First-principles data

Crystal & Symmetry & Functional & Result \\
\hline
yttrium ruthenium silicide Y$_2$RuSi & Amm2, #38 & HSE06 hybrid DFT & density of states within about 0.2 eV of the Fermi level 0.351 states/eV per atom; mean Fermi velocity 4.014 10⁵ m/s; shear modulus (Hill average) 35.35 GPa; Young's modulus (Hill average) 93.83 GPa; Poisson's ratio (Hill average) 0.327; longitudinal speed of sound in a polycrystal 4.842 km/s \\
copper indium aluminum sulfide Cu$_2$InAlS$_4$ & I$\bar{4}$2m, #121 & GW (G₀W₀@r2SCAN) & theoretical band gap 1.3 eV \\
KFeO6Cl & P312 & MACE-MPA-0 (machine-learned potential) & bulk modulus 36 GPa \\
strontium gold magnesium germanide SrAu$_2$MgGe & Imm2, #44 & rVV10 & energy of formation -0.6 eV per atom \\